r²SCAN predicts that a (100)-oriented surface of Ti-Nb-Zn compound Ti<sub>2</sub>NbZn (I4/mmm) (film thickness 3.9 Å) has an E<sub>vac</sub> − E<sub>F</sub> of 3.92 eV.